DFT results

Compound & System & Theory & Remark & Result \\
\hline
4H-polytype SiC, (000$\bar{1}$) surface with bilayer steps, remaining dangling bonds terminated by H & reaction PH2* → PH* + H* (decomposition of an adsorbed fragment; the group's H moves to a surface Si atom that is two bonds from its site) at two neighbouring atoms of a step's edge (Si-PH2 and bare Si), 2.62 nm² cell & transition-state theory on ωB97M-V//r²SCAN+rVV10 & r2SCAN+rVV10 missed its lab check on barriers & common logarithm of the reaction rate constant over the barrier (s⁻¹) at T = 1100 °C 11.2; common logarithm of the reaction rate constant over the barrier (s⁻¹) at T = 1350 °C 11.5; common logarithm of the reaction rate constant over the barrier (s⁻¹) at T = 1600 °C 11.6 \\
otherwise chlorine-covered silicon (001)-(2×1) surface with SB steps in the rebonded configuration & reaction Br* + H* → HBr(g) (recombinative desorption) at two neighbouring rebonded atoms at a step's foot (Si-Br and Si-H), 4.73 nm² cell & transition-state theory on r²SCAN+rVV10 & this method missed its lab check on barriers; the products lie above the transition state; the saddle may be that of another motion & common logarithm of the reaction rate constant over the barrier (s⁻¹) at T = 400 °C -7.8; common logarithm of the reaction rate constant over the barrier (s⁻¹) at T = 600 °C -2.8; common logarithm of the reaction rate constant over the barrier (s⁻¹) at T = 800 °C 0.4; common logarithm of the reaction rate constant over the barrier (s⁻¹) at T = 1000 °C 2.6 \\
otherwise H-covered Si(001)-2×1 & reaction Si2H6(g) → SiH3* + SiH3* (dissociative adsorption; SiH3 goes to the As atom and SiH3 to the Si atom) at the two atoms of one dimer (bare Si and bare As), 2.36 nm² cell & transition-state theory on HSE06-D3(BJ)//r²SCAN+rVV10 with a CCSD(T) cluster correction & r2SCAN+rVV10 missed its lab check on barriers & lg(k/s⁻¹), adsorbed state → TS, at 800 °C 9.7; lg(k/s⁻¹), adsorbed state → TS, at 1000 °C 10.1 \\
hydroxylated rutile SnO$_{2}$(110) with 4.7 terminal OH and 4.7 μ-OH per nm² & reaction O-Sn(NMe2)3* + H2O → O-Sn(NMe2)2(OH)* + HNMe2 (co-reactant's ligand exchange; following O-H* + Sn(NMe2)4 → O-Sn(NMe2)3* + HNMe2; the grafted Sn is bonded to one O and one OH of the surface), 1.29 nm² cell & transition-state theory on HSE06-D3(BJ)//r²SCAN+rVV10 & r2SCAN+rVV10 missed its lab check on barriers; a barrierless path may exist; a lower path may exist; sensitive to the slab's thickness & lg(k/s⁻¹), adsorbed state → TS, at 300 °C 4.9; lg(k/s⁻¹), adsorbed state → TS, at 400 °C 6.2 \\
α-cristobalite SiO2(101) with 4.9 single silanols per nm² & reaction O-Zr(NMe2)3* + H → O-Zr(NMe2)2* + HNMe2 (ligand's removal by a hydrogen atom; following O-H* + Zr(NMe2)4 → O-Zr(NMe2)3* + HNMe2; the grafted Zr is bonded to one O and one OH of the surface), 1.63 nm² cell & transition-state theory on RPBE//r²SCAN+rVV10 & not checked against measurements; a lower path may exist; an electron probably moves on adsorption; the surface has already gained unpaired spins & lg(k/s⁻¹), adsorbed state → TS, at 100 °C 6.2; lg(k/s⁻¹), adsorbed state → TS, at 200 °C 7.5; lg(k/s⁻¹), adsorbed state → TS, at 300 °C 8.5; lg(k/s⁻¹), adsorbed state → TS, at 400 °C 9.1 \\
otherwise H-covered Si(001)-2×1, with its top layer of Ge & reaction GeH2* → Ge* + H2(g) (elimination from an adsorbed fragment; the group's H leaves with one of its own H atoms) bridging neighbouring atoms of two dimers in one row (Ge and Ge), 2.36 nm² cell & transition-state theory on rev-vdW-DF2//r²SCAN+rVV10 & not checked against measurements; a lower path may exist & common logarithm of the reaction rate constant over the barrier (s⁻¹) at T = 400 °C 3.5; common logarithm of the reaction rate constant over the barrier (s⁻¹) at T = 600 °C 5.9; common logarithm of the reaction rate constant over the barrier (s⁻¹) at T = 800 °C 7.4; common logarithm of the reaction rate constant over the barrier (s⁻¹) at T = 1000 °C 8.5 \\
otherwise adsorbate-free Ge(001)-(2×1) & reaction In(CH3)2* → InCH3* + CH3* (decomposition of an adsorbed fragment; the group's CH3 moves to a surface Ge atom that is bonded to its site, and its In atom bonds to a surface Ge atom that is two bonds from its site) at neighbouring atoms of two dimers in one row (Ge-In(CH3)2 and Ge-CH3), 2.56 nm² cell & transition-state theory on RPBE//r²SCAN+rVV10 & r2SCAN+rVV10 missed its lab check on barriers; a lower path may exist; the surface rearranged as it relaxed & common logarithm of the reaction rate constant over the barrier (s⁻¹) at T = 300 °C 5.7; common logarithm of the reaction rate constant over the barrier (s⁻¹) at T = 400 °C 6.7; common logarithm of the reaction rate constant over the barrier (s⁻¹) at T = 500 °C 7.4 \\
amorphous InGaZnO$_{4}$ with 6.9 OH/nm² & reaction O-H* + O-MoO2Cl* → (O)2MoO2* + HCl (later ligand exchange; following O-H* + MoO2Cl2 → O-MoO2Cl* + HCl; the grafted Mo is bonded to one O and one OH of the surface), 1.16 nm² cell & transition-state theory on HSE06-D3(BJ)//r²SCAN+rVV10 & r2SCAN+rVV10 missed its lab check on barriers; one patch of a glass that a learned potential made; the products lie above the transition state & common logarithm of the reaction rate constant over the barrier (s⁻¹) at T = 100 °C 5.4; common logarithm of the reaction rate constant over the barrier (s⁻¹) at T = 200 °C 6.9; common logarithm of the reaction rate constant over the barrier (s⁻¹) at T = 300 °C 7.8; common logarithm of the reaction rate constant over the barrier (s⁻¹) at T = 400 °C 8.5 \\
hydroxylated α-Al2O3(0001), with 15.3 bridging OH per nm² & reaction Ru(dmbd)(CO)3 → Ru(dmbd)(CO)2* + CO (neutral ligand's displacement; dmbd = 2,3-dimethylbutadiene), 1.37 nm² cell & transition-state theory on rev-vdW-DF2//r²SCAN+rVV10 & not checked against measurements & lg(k/s⁻¹), adsorbed state → TS, at 100 °C -9.0; lg(k/s⁻¹), adsorbed state → TS, at 200 °C -4.2; lg(k/s⁻¹), adsorbed state → TS, at 300 °C -1.0; lg(k/s⁻¹), adsorbed state → TS, at 400 °C 1.3 \\
β-Si$_{3}$N$_{4}$(0001) bearing 6.0 NH$_{2}$ groups and 6.0 NH groups per nm² & reaction Hf-N-H* + TaCl5 → Hf-N-TaCl4* + HCl (next cycle's ligand exchange; following N-H* + HfCl4 → N-HfCl3* + HCl and then N-HfCl3* + NH3 → N-HfCl2(NH2)* + HCl and then N-HfCl2(NH2)* + NH3 → N-HfCl(NH2)2* + HCl and then N-HfCl(NH2)2* + NH3 → N-Hf(NH2)3* + HCl; the grafted Hf is bonded to one N and two NH2 of the surface), 1.50 nm² cell & transition-state theory on r²SCAN+rVV10 & this method missed its lab check on barriers; a higher saddle may lie on the way; other bonds change too; the products lie above the transition state & lg(k/s⁻¹), adsorbed state → TS, at 100 °C 7.7; lg(k/s⁻¹), adsorbed state → TS, at 200 °C 9.1; lg(k/s⁻¹), adsorbed state → TS, at 300 °C 10.0; lg(k/s⁻¹), adsorbed state → TS, at 400 °C 10.6 \\
Nb(110) with 0.8×10¹⁴ Cl/cm² on its terrace & etch step *NbCl3 + *Cl → NbCl4(g) (the Nb is an adatom, and takes Cl from the terrace), 1.23 nm² cell & transition-state theory on r²SCAN+rVV10 & not checked against measurements; a higher saddle may lie on the way; the products lie above the transition state & log10(k [s⁻¹]) of the activated step at 25 °C 5.1; log10(k [s⁻¹]) of the activated step at 250 °C 8.3; log10(k [s⁻¹]) of the activated step at 600 °C 10.0 \\
uncovered monoclinic HfO$_{2}$($\bar{1}$11) & reaction HfCl3* → HfCl2* + Cl* (further dissociation; following HfCl4 → HfCl3* + Cl*; the grafted Hf is bonded to two O of the surface), 1.31 nm² cell & transition-state theory on RPBE//r²SCAN+rVV10 & not checked against measurements & log10 k$_{IS}$→TS (k in s⁻¹, IS = start of the path) at 100 °C 3.8; log10 k$_{IS}$→TS (k in s⁻¹, IS = start of the path) at 200 °C 5.6; log10 k$_{IS}$→TS (k in s⁻¹, IS = start of the path) at 300 °C 6.7; log10 k$_{IS}$→TS (k in s⁻¹, IS = start of the path) at 400 °C 7.5 \\
otherwise clean Si$_{0.75}$Ge$_{0.25}$(001)-(2×1) strained to the Si lattice constant (−1.0%) & reaction Cl* + H* → HCl(g) (recombinative desorption) at the two atoms of one dimer (Ge-Cl and Ge-H), 2.36 nm² cell & transition-state theory on HSE06-D3(BJ)//r²SCAN+rVV10 & r2SCAN+rVV10 missed its lab check on barriers; one random arrangement of the alloy; the products lie above the transition state & common logarithm of the reaction rate constant over the barrier (s⁻¹) at T = 400 °C 1.2; common logarithm of the reaction rate constant over the barrier (s⁻¹) at T = 600 °C 3.9; common logarithm of the reaction rate constant over the barrier (s⁻¹) at T = 800 °C 5.7; common logarithm of the reaction rate constant over the barrier (s⁻¹) at T = 1000 °C 6.9 \\
otherwise H-covered GaN(0001)-2×2 with N adatoms & reaction SiH3* + H* → SiH4(g) (recombinative desorption) at an adatom and the nearest rest atom (N-SiH3 and Ga-H), 1.05 nm² cell & transition-state theory on r²SCAN+rVV10 & this method missed its lab check on barriers; the products lie above the transition state & common logarithm of the reaction rate constant over the barrier (s⁻¹) at T = 700 °C -2.9; common logarithm of the reaction rate constant over the barrier (s⁻¹) at T = 900 °C -0.2; common logarithm of the reaction rate constant over the barrier (s⁻¹) at T = 1100 °C 1.7 \\
AlN(10$\bar{1}$0) fully covered by NH$_{2}$ on the top Al sites and H on the top N sites, one per site & reaction N-H* + TiCl4 → N-TiCl3* + HCl (first ligand exchange), 0.93 nm² cell & transition-state theory on rev-vdW-DF2//r²SCAN+rVV10 & r2SCAN+rVV10 missed its lab check on barriers; other bonds change too; the products lie above the transition state & lg(k/s⁻¹), adsorbed state → TS, at 100 °C 6.7; lg(k/s⁻¹), adsorbed state → TS, at 200 °C 7.9; lg(k/s⁻¹), adsorbed state → TS, at 300 °C 8.7; lg(k/s⁻¹), adsorbed state → TS, at 400 °C 9.2 \\